With r²SCAN, we obtain for monoclinic As1 Ca3 Hg2 P3 in Cm a formation energy from the elements of -0.81 eV/atom.

With r²SCAN+D4, we obtain for triclinic Au1 Ba4 Cu2 in P1 (chemically ordered, P1) (remark: doubtful: it includes the strain energy of another functional's geometry) a formation energy from the elements of -0.13 eV/atom.